Calculated properties

Calculations on monoclinic SnV$_3$O$_9$ in Cc (temperature: 300) with Boltzmann equation in the hybrid HSE06 yield a mean ratio of phonon linewidth to phonon frequency at 300 K from the Boltzmann equation with HSE06 force constants of 2.12 % and a proportion of lattice thermal conductivity due to interband phonon tunnelling at 300 K (Boltzmann transport, HSE06) of 9.55 %.
Calculations on the (001) monoclinic CuMg$_2$InSe$_4$ surface in Cm (different surface termination) with r2SCAN yield a surface formation energy of 0.55 J/m².
Calculations on tetragonal ZnNi$_2$O$_4$ in I4$_1$/a with r2SCAN yield a maximum local magnetic moment of 0.87 Bohr magnetons, a volume magnetization μ$_{0M}$ of 0.34 T and a FM stabilisation energy against the most favourable competing order of 6 meV per magnetic atom.
With r2SCAN, we obtain for monoclinic Zr$_4$AsTe$_5$ in C2/m a crystallographic density D$_x$ of 6.27 g/cm^3, an energy relative to competing phases of 60 meV/atom, an energy of cohesion of 4.77 eV/atom and a DOS at the Fermi level of 0.38 per eV per atom.
Calculations on monoclinic ZrNF in P2$_1$/c with r2SCAN yield a ΔE$_f$ of -2.84 eV/atom.
With r2SCAN, we obtain for tetragonal ordered Mg$_{0.75}$Zn$_{0.25}$Se in I$\bar{4}$2m (temperature: 300, grain: 20) a κ$_{ph}$ ∥ c (300 K, BTE, r2SCAN) of 14.52 W m⁻¹ K⁻¹.
Calculations on AgAsO4 in C2/c with r2SCAN+U yield a ΔE$_f$ of -0.86 eV/atom.
With strained cells' stresses (r2SCAN), we obtain for ZnAl2GeN4 in I-42m a longitudinal (P-wave) modulus fed into AMSET of 356 GPa.